- Ca<sub>2</sub>NiPt (Pm-3m, #221): r²SCAN magnetization M 0.07 μB/atom
- Li<sub>2</sub>ZnCl<sub>4</sub> (I-42m, #121): r²SCAN magnetization M 0.00 μB/atom
- LaCuAsP (P4/nmm, #129): GGA-PBEsol magnetization M 0.00 μB/atom
- CaFe2O4-type NaScHfO<sub>4</sub>: r²SCAN magnetization M 0.00 μB/atom
- LaPdCu<sub>4</sub> (F-43m, #216): r²SCAN magnetization M 0.00 μB/atom
- RbYZnSe<sub>3</sub> (Cmcm, #63): r²SCAN magnetization M 0.00 μB/atom
- Cs2TiI6 (Fm-3m): r2SCAN+rVV10 magnetization M 0.00 μB/atom
- In2Ti4N3 (P-3m1): r²SCAN magnetization M 0.00 μB/atom
- BaAs4O7 (P6/mmm): optB86b-vdW magnetization M 0.00 μB/atom
- KInO<sub>2</sub> (R-3m, #166): r²SCAN magnetization M 0.00 μB/atom
- KNaO (P4/nmm, #129): HSE06+D3 magnetization M 0.00 μB/atom
- defect chalcopyrite CdAl2Te4 (I-4): HSE06+D3 magnetization M 0.00 μB/atom
- KMgH<sub>2</sub>F (P4/mmm, #123): r2SCAN+rVV10 magnetization M 0.00 μB/atom
- VCo (P4/mmm, #123): GGA-PBE magnetization M 0.00 μB/atom
- KMgCl<sub>3</sub> (P6<sub>3</sub>/mmc, #194): r2SCAN+rVV10 magnetization M 0.00 μB/atom
- Zr<sub>2</sub>TlPbP (P3m1, #156): r2SCAN+rVV10 magnetization M 0.00 μB/atom
- CaAgSF (Ibam, #72): r²SCAN magnetization M 0.00 μB/atom
- SrTh<sub>3</sub>Ni<sub>4</sub> (Pmmn, #59): r2SCAN+rVV10 magnetization M 0.03 μB/atom
- TlBiCl6 (R-3): vdW-DF3-opt2 magnetization M 0.00 μB/atom
- LaPdIn (P-62m, #189): r²SCAN magnetization M 0.00 μB/atom
- Ta<sub>2</sub>AlB<sub>6</sub> (P6/mmm, #191): r²SCAN magnetization M 0.00 μB/atom
- CaAcNi<sub>4</sub> (F-43m, #216): r²SCAN magnetization M 0.00 μB/atom
- In2Ge2O7 (Fd-3m): r2SCAN+rVV10 magnetization M 0.00 μB/atom
- GeO (Pnma): vdW-DF3-opt2 magnetization M 0.00 μB/atom